HSE06 gives the Se 3d5/2 core level of rock-salt GeSe (Fm-3m) a core-electron binding energy (CEBE) measured from the Fermi level of 53.74 eV.

HSE06 gives Te 3d5/2 core electrons in ordered HgTe$_{0.25}$Se$_{0.25}$S$_{0.5}$ (I-42m, No. 121) a core-electron binding energy (CEBE) measured from the Fermi level of 568.85 eV.

HSE06 gives C 1s core electrons in Si$_{7}$C (P-43m, No. 215) a core-electron binding energy (CEBE) measured from the Fermi level of 283.14 eV.

r²SCAN predicts that Mo 3d core electrons in rutile molybdenum dioxide (reference: molybdenum, in space group 229) has a core-electron binding energy (CEBE) measured from the Fermi level of 229.08 eV, a ΔBE of 1.18 eV and a final-state relaxation component of ΔBE of 0.06 eV.